monoclinic PaRa2As3 (C2/m, no. 12) by r²SCAN+rVV10 => average atomic basin volume of radium from Bader analysis 33.2 Å³, average atomic basin volume of protactinium from Bader analysis 22.7 Å³, average atomic basin volume of arsenic from Bader analysis 37.5 Å³